Computed values

fluorinated monoclinic HfO2(001), with 7.6 bridging F per nm², Cl atom (bonded to Ti; Cl-Ti 2.17 Å) of intact adsorbed TiCl4, coverage 0.95 per nm²; r²SCAN+rVV10 (remark: one of several forms of this termination; the surface is metastable, as it has a lower form); height above the topmost non-hydrogen atom of the adsorbate-free surface: 2.9 angstrom